orthorhombic LiCd2AlS4 [#31] by r2SCAN+rVV10 => mass density 3.62 g/cm^3, E_coh 3.66 eV per atom
orthorhombic CsAlW2O8 [#63] by DFT (r2SCAN) => electron polaron level below the CBM 0.91 eV, EST (electron) 0.29 eV, W-centered electron polaron level depth 0.91 eV